Computed values

WVCN (space group Pmn2_1, #31)
functional: DFT-PBEsol
E_form: -0.71 eV/atom

paramontroseite vanadium dioxide, (010) biaxial strain, ε = +2.4%
functional: DFT-r2SCAN
magnetic moment: 0.33 μB/atom

AuCaO2 (space group C2/m, #12)
functional: PBEsol+D3
computed VBM–CBM gap: 0.96 eV

Rh4VTa3 (space group I4/mmm, #139)
functional: DFT-HSE06
average volume per atom: 15.0 Å³ per atom

MgGeN2 (space group Cm)
functional: DFT-r2SCAN
remark: without LO-TO splitting
ω_max(Γ): 809 cm-1

Au2Pt4Cd3Mg3 (space group I4/mmm, #139)
functional: MS0
remark: doubtful
formation energy referenced to the P4/mmm phases of Mg3Pt2Au and Cd3Pt2Au: -15.77 meV atom⁻¹

YLiSTe (space group P3m1, #156)
functional: DFT-PBEsol
B0: 41 GPa

PbAg2Se2O8 (space group R-3m, #166)
functional: DFT-PBEsol
remark: doubtful: the cell is unstable against strain in DFT
elastic modulus C11: 83.09 GPa
elastic modulus C12: 55.71 GPa
elastic modulus C13: 54.67 GPa
elastic modulus C33: 97.31 GPa
elastic modulus C44: -10.23 GPa

KSeO2Cl (space group P2_1/m, #11)
functional: DFT-HSE06
computed minimum direct band gap: 3.233 eV
G_VRH: 3.35 GPa
polycrystalline Young's modulus (Hill): 8.67 GPa
Poisson's ratio (Hill): 0.294
isotropic aggregate VP: 2.140 km s⁻¹
aggregate shear-wave velocity VS: 1.156 km s⁻¹

HgF2 (space group Fm-3m)
functional: DFT-PBEsol
maximum zone-centre vibrational frequency of the computational cell: 363.8 cm-1

NaICl2 (space group C2/c, #15), (001) biaxial strain, ε = -1%
functional: DFT-HSE06
average volume per atom: 31.7 Å³ per atom

Cd2MgS2Se (space group Imm2, #44), at 3 gigapascals
functional: DFT-PBEsol
average volume per atom: 23.9 Å³ per atom